## Ta3Nb3Sn2 (space group R32)
r2SCAN results
volume: 18.6 Å³ per atom

## La5AlSi2O13 (space group Pm)
r2SCAN results
electron density of states mass: 6.6 m_e
effective density of conduction states at 300 K: 4.3e+20 per cm³
distance to the next conduction band: 0.01 eV
hole mass: 2.4 m_e
hole density of states mass: 3.7 m_e
effective density of valence states at 300 K: 1.8e+20 per cm³